Zr(NEtMe)4 adsorbed on fluorinated monoclinic ZrO2(-111), with 18.0 F per nm² (non-dissociative adsorption, θ = 0.75 nm⁻²) was studied in r²SCAN+rVV10 (remark: the surface is metastable, as it has a lower form; a bond of the surface opens), where its shortest N(adsorbate)-Zr(surface) bond length equals 2.27 Å, its shortest Zr(adsorbate)-F(surface) bond length equals 2.39 Å, its largest Δr(Zr–N) upon adsorption equals 0.146 Å, its largest Δr(C–N) upon adsorption equals 0.036 Å and its largest Δr(C–H) upon adsorption equals 0.019 Å.